Within r2SCAN+rVV10, Rb2PtS2 (Immm) is found to have a ⟨ħω_LO⟩ of 19 meV and a static dielectric constant used in the polaron calculation of 7.9.